Computed values

formula	case	functional	remark	nitrogen-14 hyperfine interaction tensor eigenvalue closest to zero [MHz]	¹⁴N principal hyperfine coupling constant (middle by magnitude) [MHz]	largest-magnitude principal value of the ¹⁴N hyperfine tensor [MHz]	core spin-polarisation contribution to the ¹⁴N Fermi contact term [MHz]
β-Si3N4	Pt in an interstitial position (Pt_i), charge -1, spin 1/2, about C3h symmetry, nucleus: N with 3 Si at 1.74 to 1.77 Å, 2.55 Å from the atom with the most spin, mean of 3 alike	hybrid DFT (HSE06)	this charge is never the stable one	9.02	9.16	21.9	-4.17